optB88-vdW gives LiAuH2 [R-3m] an atomic volume of 10.7 Å^3/atom.